Q: What does the study of a defect (r2SCAN, against HSE06's band edges) give for an interstitial Li atom in B<sub>2</sub>CaO<sub>8</sub>Si<sub>2</sub> [Pnma]?
A: The defect formation energy (DFE) with E<sub>F</sub> at the center of the band gap, under defect-favoring growth conditions is 0.43 eV and the formation energy of the interstitial with the Fermi level at midgap, referenced to the pure element is -1.03 eV.

Q: What does the study of a defect (r2SCAN, against HSE06's band edges, with one trapped carrier's self-interaction removed) give for an interstitial Li atom in Bi<sub>14</sub>MoO<sub>24</sub> [P1]?
A: The defect formation energy (DFE) with E<sub>F</sub> at the center of the band gap, under defect-favoring growth conditions is 0.39 eV and the formation energy of the interstitial with the Fermi level at midgap, referenced to the pure element is -1.96 eV.

Task: estimate the the study of a defect (r2SCAN, against HSE06's band edges, with one trapped carrier's self-interaction removed) result for N on O's site in AgBiW2O8 [C2/m].
Answer: defect formation energy (DFE) with E<sub>F</sub> at the center of the band gap, under defect-favoring growth conditions 3.87 eV

Task: estimate the the study of a defect (r2SCAN, against HSE06's band edges) result for an interstitial C atom in CdMgP<sub>4</sub>Si<sub>2</sub> [I-4].
Answer: defect formation energy (DFE) with E<sub>F</sub> at the center of the band gap, under defect-favoring growth conditions 3.87 eV and formation energy of the interstitial with the Fermi level at midgap, referenced to the pure element 3.77 eV

Task: estimate the the study of a defect (r2SCAN, against HSE06's band edges, with one trapped carrier's self-interaction removed) result for Y on Si's site in SrSiO3 [Pm-3m].
Answer: defect formation energy (DFE) with E<sub>F</sub> at the center of the band gap, under defect-favoring growth conditions 0.95 eV

Task: estimate the the study of a defect (r2SCAN, against HSE06's band edges) result for an Ag-for-Hg substitution in Ga<sub>4</sub>HgP<sub>4</sub>Se [R3m].
Answer: defect formation energy (DFE) with E<sub>F</sub> at the center of the band gap, under defect-favoring growth conditions 0.34 eV

Task: estimate the the study of a defect (r2SCAN, against HSE06's band edges) result for an interstitial Mg atom in O<sub>2</sub>Sn<sub>3</sub>Sr<sub>9</sub> [P-3m1].
Answer: defect formation energy (DFE) with E<sub>F</sub> at the center of the band gap, under defect-favoring growth conditions 2.20 eV and formation energy of the interstitial with the Fermi level at midgap, referenced to the pure element 2.03 eV

Q: What does the study of a defect (r2SCAN, against HSE06's band edges, with one trapped carrier's self-interaction removed) give for P on O's site in MgO2 [Pa-3]?
A: The defect formation energy (DFE) with E<sub>F</sub> at the center of the band gap, under defect-favoring growth conditions is 5.63 eV.

Q: What does the study of a defect (r2SCAN+rVV10, against HSE06's band edges, with one trapped carrier's self-interaction removed) give for Cu on Cd's site in Cd4Se3S [Pmn21]?
A: The defect formation energy (DFE) with E<sub>F</sub> at the center of the band gap, under defect-favoring growth conditions is 0.44 eV.

Task: estimate the the study of a defect (r2SCAN, against HSE06's band edges) result for a Sn-for-Si substitution in N<sub>2</sub>Si [Pa-3].
Answer: defect formation energy (DFE) with E<sub>F</sub> at the center of the band gap, under defect-favoring growth conditions 2.20 eV

Task: estimate the the study of a defect (r2SCAN, against HSE06's band edges, with one trapped carrier's self-interaction removed) result for a Si-for-As substitution in AlAsSeZn [R3m].
Answer: defect formation energy (DFE) with E<sub>F</sub> at the center of the band gap, under defect-favoring growth conditions 0.87 eV

Q: What does the study of a defect (r2SCAN+rVV10, against HSE06's band edges) give for interstitial Zn in Ga4Sb3As [P-43m]?
A: The defect formation energy (DFE) with E<sub>F</sub> at the center of the band gap, under defect-favoring growth conditions is 1.64 eV and the formation energy of the interstitial with the Fermi level at midgap, referenced to the pure element is 1.64 eV.

Q: What does the study of a defect (r2SCAN, against HSE06's band edges) give for an interstitial Zn atom in Ag<sub>4</sub>CdGe<sub>2</sub>S<sub>7</sub> [Cc]?
A: The defect formation energy (DFE) with E<sub>F</sub> at the center of the band gap, under defect-favoring growth conditions is 1.65 eV and the formation energy of the interstitial with the Fermi level at midgap, referenced to the pure element is 0.17 eV.

Q: What does the study of a defect (r2SCAN, against HSE06's band edges) give for an Ag-for-Mg substitution in α-GeMg<sub>2</sub>O<sub>4</sub>?
A: The defect formation energy (DFE) with E<sub>F</sub> at the center of the band gap, under defect-favoring growth conditions is 1.91 eV.

Task: estimate the the study of a defect (r2SCAN, against HSE06's band edges) result for an interstitial S atom in Cd<sub>3</sub>MgO<sub>4</sub> [P-43m].
Answer: defect formation energy (DFE) with E<sub>F</sub> at the center of the band gap, under defect-favoring growth conditions 1.32 eV and formation energy of the interstitial with the Fermi level at midgap, referenced to the pure element 0.29 eV

Q: What does the study of a defect (r2SCAN, against HSE06's band edges) give for a Mg-for-Al substitution in Al<sub>3</sub>As<sub>4</sub>In [P-43m]?
A: The defect formation energy (DFE) with E<sub>F</sub> at the center of the band gap, under defect-favoring growth conditions is 0.16 eV.

Q: What does the study of a defect (r2SCAN, against HSE06's band edges) give for an Al-for-Ti substitution in CaO<sub>5</sub>Ti<sub>2</sub> [Pmmn]?
A: The defect formation energy (DFE) with E<sub>F</sub> at the center of the band gap, under defect-favoring growth conditions is 1.36 eV.

Task: estimate the the study of a defect (r2SCAN+rVV10, against HSE06's band edges, with one trapped carrier's self-interaction removed) result for an Ag-for-Zn substitution in MgSe<sub>2</sub>Zn [Pmn2<sub>1</sub>].
Answer: defect formation energy (DFE) with E<sub>F</sub> at the center of the band gap, under defect-favoring growth conditions 0.36 eV and ΔH<sub>f</sub> of the defect at E<sub>F</sub> = E<sub>VBM</sub> + E<sub>g</sub>/2 on its energetically preferred site, in its most favorable growth limit 0.36 eV

Q: What does the study of a defect (r2SCAN, against HSE06's band edges) give for a Ta-for-Ag substitution in Ag<sub>2</sub>GeS<sub>2</sub>Se [Cmc2<sub>1</sub>]?
A: The defect formation energy (DFE) with E<sub>F</sub> at the center of the band gap, under defect-favoring growth conditions is 2.96 eV.

Q: What does the study of a defect (r2SCAN+rVV10, against HSE06's band edges) give for Sb on Te's site in Cd7ZnTe8 [F-43m]?
A: The defect formation energy (DFE) with E<sub>F</sub> at the center of the band gap, under defect-favoring growth conditions is 0.54 eV.

Task: estimate the the study of a defect (r2SCAN, against HSE06's band edges) result for an interstitial H atom in Ga<sub>7</sub>N<sub>8</sub>Sc [Cm].
Answer: defect formation energy (DFE) with E<sub>F</sub> at the center of the band gap, under defect-favoring growth conditions 0.96 eV

Q: What does the study of a defect (r2SCAN, against HSE06's band edges) give for a Ge-for-Si substitution in 2H-CSi [P6<sub>3</sub>mc]?
A: The defect formation energy (DFE) with E<sub>F</sub> at the center of the band gap, under defect-favoring growth conditions is 0.87 eV.

Q: What does the study of a defect (r2SCAN, against HSE06's band edges) give for Co on Si's site in Mg2GeSiN4 [Pmn21]?
A: The defect formation energy (DFE) with E<sub>F</sub> at the center of the band gap, under defect-favoring growth conditions is 2.86 eV.

Q: What does the study of a defect (r2SCAN, against HSE06's band edges) give for an interstitial Cd atom in PdSe<sub>2</sub> [C2/c]?
A: The defect formation energy (DFE) with E<sub>F</sub> at the center of the band gap, under defect-favoring growth conditions is 1.59 eV and the formation energy of the interstitial with the Fermi level at midgap, referenced to the pure element is 0.24 eV.